Simulation summary

crystal  symmetry  theory  remark  result  experiment
Ba4Co2O3(PO4)2  R-3m  r2SCAN+U  -  largest atomic moment 2.42 μB; magnetisation 0.00 T; lead of parallel spins over the best other order -94.5 meV per magnetic atom  -
orthorhombic NdVO2N  Pna21  r²SCAN  4f moments left out  largest atomic moment 0.75 μB; magnetisation 0.00 T; lead of parallel spins over the best other order -11 meV per magnetic atom  -
orthorhombic Co(OH)2  P212121  r²SCAN  -  largest atomic moment 2.40 μB; magnetisation 0.00 T; lead of parallel spins over the best other order -40 meV per magnetic atom  -
monoclinic BaCr2F7  Cc  r²SCAN  -  largest atomic moment 3.01 μB; magnetisation 0.00 T; lead of parallel spins over the best other order -8 meV per magnetic atom  -
monoclinic CsCrCl3  C2/c  r2SCAN+U+rVV10  -  largest atomic moment 3.42 μB; magnetisation 0.00 T; lead of parallel spins over the best other order -44 meV per magnetic atom  CsCrCl3 (phase not stated): ordered moment 3.2 μB (for Cr, neutron diffraction)
orthorhombic FeZrF6  Immm  r2SCAN+U  -  largest atomic moment 3.51 μB; magnetisation 0.00 T; lead of parallel spins over the best other order -1 meV per magnetic atom  -
orthorhombic V2P  Pmmn  r²SCAN  -  largest atomic moment 0.90 μB; magnetisation 0.00 T; size of the spin polarisation at Fermi level 0.0 %; lead of parallel spins over the best other order -14 meV per magnetic atom  -
monoclinic Mn9O8Cl2  C2/m  r2SCAN+U  -  largest atomic moment 4.25 μB; magnetisation 0.24 T; lead of parallel spins over the best other order -64 meV per magnetic atom  -
KNi3CrO8  Cm  r²SCAN  -  largest atomic moment 1.67 μB; magnetisation 0.27 T; size of the spin polarisation at Fermi level 100 %; lead of parallel spins over the best other order 312 meV per magnetic atom  -
monoclinic Ca2VReO6  P21/c  r²SCAN  -  largest atomic moment 1.01 μB; magnetisation 0.00 T; size of the spin polarisation at Fermi level 0.0 %; lead of parallel spins over the best other order -104 meV per magnetic atom  -
tapiolite FeTa2O6  -  r²SCAN  -  largest atomic moment 3.46 μB; magnetisation 0.00 T; lead of parallel spins over the best other order -3 meV per magnetic atom  ordered moment 4.08 μB (for Fe)
trigonal Cr2SbO6  P-31c  GGA-PBE  -  largest atomic moment 2.25 μB; magnetisation 0.62 T; size of the spin polarisation at Fermi level 100 %; lead of parallel spins over the best other order 5 meV per magnetic atom  -
rhombohedral Gd8O5N4H2  R-3m  r²SCAN  -  largest atomic moment 6.88 μB; magnetisation 0.00 T; lead of parallel spins over the best other order -1 meV per magnetic atom  -
monoclinic Li2Fe2MoO5  Cm  r2SCAN+U  -  largest atomic moment 3.70 μB; magnetisation 0.00 T; size of the spin polarisation at Fermi level 0.0 %; lead of parallel spins over the best other order -120 meV per magnetic atom  -
monoclinic MnBr  C2/m  r2SCAN+U+rVV10  -  largest atomic moment 4.50 μB; magnetisation 0.00 T; lead of parallel spins over the best other order -188 meV per magnetic atom  -
tetragonal Mn2OCl2  I-4m2  r2SCAN+U+rVV10  -  largest atomic moment 4.01 μB; magnetisation 0.00 T; lead of parallel spins over the best other order -126 meV per magnetic atom  -